compound  system  functional  remark  W-C bond length (min) [angstrom]  d_max(W–C) [angstrom]  adsorbate–surface W–O bond length [angstrom]  height relative to the topmost heavy atom of the surface before adsorption [angstrom]
hydroxylated alpha-phase Al₂O₃ (0001) with 15.3 × 10¹⁴ bridging OH groups per cm²  W atom (in C5O5W; bonded to 5 C, and to O of the surface) of the adsorbed product of the step W(CO)6 → W(CO)5* + CO, surface coverage 0.73 nm⁻²  r2SCAN+rVV10  the product may have lower forms  1.96  2.04  2.36  2.5